DFT results

| crystal | symmetry | functional | theoretical E_g,dir − E_g (G0W0, no excitonic effects) [eV] |
|---|---|---|---|
| KHSO4 | #19 | G₀W₀@r2SCAN | 0.05 |